Calculated properties

[r2SCAN+rVV10] β-phase Si3N4(0001) at coverages of 6.0 NH2 nm⁻² and 6.0 NH nm⁻², reaction N-H* + N-Zr(NMe2)3* → (N)2Zr(NMe2)2* + HNMe2 (later ligand exchange; following N-H* + Zr(NMe2)4 → N-Zr(NMe2)3* + HNMe2; the grafted Zr is bonded to one NH and one NH2 of the surface), 1.50 nm² cell: saddle-point distance R(H···N) of the bond formed in the reaction = 1.25 Å, saddle-point distance R(Zr···N) of the bond formed in the reaction = 3.15 Å, saddle-point distance R(N···H) of the bond broken in the reaction = 1.37 Å, saddle-point distance R(Zr···N) of the bond broken in the reaction = 2.37 Å, TS imaginary frequency (lower bound) = 945 cm^-1